[BEEF-vdW on rescaled rev-vdW-DF2 geometries] one platinum atom incorporated on the molybdenum sublattice of tetragonal MoSi₂ at 3.1 Å below the silicon-terminated (112) face (remark: the same calculation in rev-vdW-DF2 missed its lab check on pure metals): substitution energy (Pt taken from solid Pt, Mo returned to solid Mo) = 1.04 eV, segregation energy (from the like site 5.0 Å deep, negative if this site is favored) = -0.39 eV
[BEEF-vdW on rescaled rev-vdW-DF2 geometries] Sb substituting for one Si atom at a depth of 1.5 Å in Si-terminated IrSi(011), lattice constants ordered b < a < c (remark: the same calculation in rev-vdW-DF2 missed its lab check on pure metals; metastable, as the impurity lies lower away from the site): substitution energy (Sb taken from gaseous SbH3 minus 3/2 H2, Si returned to solid Si) = 0.25 eV
[RPBE on rescaled rev-vdW-DF2 geometries] Sb in place of one Ta atom 0.8 Å below the Si-terminated TaSi2(10-12) surface, Sb relaxes off the site (remark: the same calculation in rev-vdW-DF2 missed its lab check on pure metals; metastable, as the impurity lies lower away from the site): substitution energy (Sb taken from gaseous SbH3 minus 3/2 H2, Ta returned to solid Ta) = 0.76 eV
[r²SCAN+rVV10 on rescaled rev-vdW-DF2 geometries] Cu(111) slab with a single Mo-for-Cu substitution at 4.1 Å depth (remark: the same calculation in rev-vdW-DF2 missed its lab check on pure metals): substitution energy (Mo taken from solid Mo, Cu returned to solid Cu) = 2.01 eV
[rev-vdW-DF2] Ga-doped ferromagnetic Ni(111) (one Ni site substituted, 2.0 Å below the surface) (remark: this method missed its lab check on pure metals): substitution energy (Ga taken from gaseous GaH3 minus 3/2 H2, Ni returned to ferromagnetic solid Ni) = -2.52 eV, segregation energy (from the like site 4.0 Å deep, negative if this site is favored) = -0.06 eV
[RPBE on rescaled rev-vdW-DF2 geometries] one Zr atom filling a single Ni vacancy 0.3 Å beneath the Ni/Si-terminated (111) facet of NiSi, zirconium atom shifts off its nominal site on relaxing, crystal axes b < a < c (remark: the same calculation in rev-vdW-DF2 missed its lab check on pure metals; a host atom moved far off its site): substitution energy (Zr taken from solid Zr, Ni returned to ferromagnetic solid Ni) = -0.19 eV
[r²SCAN+rVV10 on rescaled rev-vdW-DF2 geometries] Sb in place of one Pd atom 2.3 Å below the Pd(111) surface (remark: the same calculation in rev-vdW-DF2 missed its lab check on pure metals): substitution energy (Sb taken from gaseous SbH3 minus 3/2 H2, Pd returned to solid Pd) = -3.61 eV, segregation energy (from the like site 4.5 Å deep, negative if this site is favored) = -0.12 eV
[BEEF-vdW on rescaled rev-vdW-DF2 geometries] Br_Rh substitutional defect 3.3 Å beneath the Si-terminated MnP-type RhSi(011) surface, lattice constants ordered b < a < c (remark: the same calculation in rev-vdW-DF2 missed its lab check on pure metals; a whole plane shifted sideways, so it may depend on the slab's size; metastable, as a structure with a displaced host atom lies lower): substitution energy (Br taken from gaseous HBr minus ½ H2, Rh returned to solid Rh) = 5.01 eV